Calculated properties

r2SCAN+rVV10 run on monoclinic AuBa4AsI2 (space group P2/m, monoclinic) finished: nearest-neighbour bond length d(Ba–Au) = 3.23 angstrom, nearest-neighbour bond length d(Ba–As) = 3.24 angstrom, nearest-neighbour bond length d(Ba–I) = 3.63 angstrom
DFT (r2SCAN) run on tetragonal La2Ba (space group I4/mmm, tetragonal) finished: nearest-neighbour spacing d(La–La) = 3.71 angstrom, nearest-neighbour spacing d(Ba–Ba) = 3.91 angstrom
r2SCAN+rVV10 run on monoclinic HgCsN (space group C2/m, monoclinic) finished: nearest-neighbour spacing d(N–N) = 1.16 angstrom, nearest-neighbour spacing d(Hg–Hg) = 2.92 angstrom, nearest-neighbour bond length d(Cs–N) = 3.15 angstrom
DFT (r2SCAN) run on rhombohedral La6IO12 (space group R-3, rhombohedral) finished: nearest-neighbour bond length d(I–O) = 2.03 angstrom, nearest-neighbour bond length d(La–O) = 2.34 angstrom
r2SCAN+U run on Li3Co2Fe2O8 (space group P-1) finished: nearest-neighbour bond length d(Co–O) = 1.87 angstrom, nearest-neighbour bond length d(Fe–O) = 2.00 angstrom, nearest-neighbour bond length d(Li–O) = 2.07 angstrom
DFT (r2SCAN) run on rhombohedral Ba7BiB6O18 (space group R-3, rhombohedral) finished: nearest-neighbour bond length d(B–O) = 1.37 angstrom, nearest-neighbour bond length d(Bi–O) = 2.28 angstrom, nearest-neighbour bond length d(Ba–O) = 2.66 angstrom
DFT (r2SCAN) run on cubic Al2La6C (space group Fm-3m, cubic) finished: nearest-neighbour bond length d(La–C) = 2.51 angstrom, nearest-neighbour bond length d(La–Al) = 3.61 angstrom
DFT (r2SCAN) run on rhombohedral CaBiB2O6 (space group R-3, rhombohedral) finished: nearest-neighbour bond length d(B–O) = 1.38 angstrom, nearest-neighbour bond length d(Bi–O) = 2.26 angstrom, nearest-neighbour bond length d(Ca–O) = 2.36 angstrom
r2SCAN+rVV10 run on monoclinic Cs8I4Br3 (space group C2/m, monoclinic) finished: nearest-neighbour bond length d(Cs–Br) = 3.65 angstrom, nearest-neighbour bond length d(Cs–I) = 3.74 angstrom
DFT (r2SCAN) run on monoclinic Ga2CuY8 (space group C2/m, monoclinic) finished: nearest-neighbour bond length d(Y–Cu) = 2.95 angstrom, nearest-neighbour bond length d(Y–Ga) = 2.98 angstrom
r2SCAN+U run on La2CuCoO6 (space group P21/c) finished: nearest-neighbour bond length d(Co–O) = 1.95 angstrom, nearest-neighbour bond length d(La–O) = 2.43 angstrom
r2SCAN+U run on triclinic V3Zn2O8 (space group P1, triclinic) finished: nearest-neighbour bond length d(V–O) = 1.75 angstrom, nearest-neighbour bond length d(Zn–O) = 1.93 angstrom
r2SCAN+U run on Cu3TiO4 (space group C2/m) finished: nearest-neighbour bond length d(Cu–O) = 1.82 angstrom
r2SCAN+rVV10 run on orthorhombic La4SbAs2 (space group Cmcm, orthorhombic) finished: nearest-neighbour bond length d(La–As) = 2.95 angstrom, nearest-neighbour bond length d(La–Sb) = 3.21 angstrom
DFT (r2SCAN) run on Mn2ZnGa (space group Pmmn) finished: nearest-neighbour bond length d(Mn–Ga) = 2.66 angstrom, nearest-neighbour bond length d(Mn–Zn) = 2.66 angstrom
DFT (r2SCAN) run on orthorhombic CoYLa (space group Immm, orthorhombic) finished: nearest-neighbour spacing d(Co–Co) = 2.39 angstrom, nearest-neighbour bond length d(La–Co) = 2.75 angstrom, nearest-neighbour bond length d(Y–Co) = 2.83 angstrom
DFT (r2SCAN) run on Ba2CaZn2 (space group P4/mbm) finished: nearest-neighbour bond length d(Ba–Zn) = 3.47 angstrom, nearest-neighbour bond length d(Ca–Zn) = 3.55 angstrom
r2SCAN+rVV10 run on monoclinic La6CP2 (space group P2_1/c, monoclinic) finished: nearest-neighbour bond length d(La–C) = 2.59 angstrom, nearest-neighbour bond length d(La–P) = 3.05 angstrom
r2SCAN+rVV10 run on tetragonal PuNI (space group P4/nmm, tetragonal) finished: nearest-neighbour bond length d(Pu–N) = 2.26 angstrom, nearest-neighbour bond length d(Pu–I) = 3.38 angstrom
r2SCAN+rVV10 run on orthorhombic Ca4SiN (space group Cmcm, orthorhombic) finished: nearest-neighbour bond length d(Ca–N) = 2.28 angstrom, nearest-neighbour bond length d(Ca–Si) = 3.22 angstrom
DFT (r2SCAN) run on hexagonal MgSc4C2Se (space group P-6m2, hexagonal) finished: nearest-neighbour bond length d(Sc–C) = 2.30 angstrom, nearest-neighbour bond length d(Sc–Se) = 2.73 angstrom, nearest-neighbour spacing d(Mg–Mg) = 3.42 angstrom
DFT (r2SCAN) run on tetragonal AlY5Si2 (space group I4/mcm, tetragonal) finished: nearest-neighbour spacing d(Si–Si) = 2.79 angstrom, nearest-neighbour bond length d(Y–Si) = 2.94 angstrom, nearest-neighbour bond length d(Y–Al) = 3.23 angstrom
DFT (r2SCAN) run on Sr6Sn2N (space group Fm-3m) finished: nearest-neighbour bond length d(Sr–N) = 2.53 angstrom, nearest-neighbour bond length d(Sr–Sn) = 3.74 angstrom
DFT (r2SCAN) run on orthorhombic Al3Y3Si (space group Imm2, orthorhombic) finished: nearest-neighbour bond length d(Al–Si) = 2.42 angstrom, nearest-neighbour spacing d(Al–Al) = 2.53 angstrom, nearest-neighbour bond length d(Y–Si) = 3.02 angstrom, nearest-neighbour bond length d(Y–Al) = 3.06 angstrom